Computed values

When Sm(NH₂SO₃)₃·H₂O in P1̄ is calculated with r2SCAN+rVV10, the me* is 2.40 m₀.